Simulation summary

Task: estimate the DFT-r2SCAN result for trigonal Nb3C2S2 [P-3m1].
Answer: density 5.89 g/cc, energy relative to competing phases 74 meV/atom, cohesive energy 6.65 eV/atom and D(E_F) 0.49 per eV per atom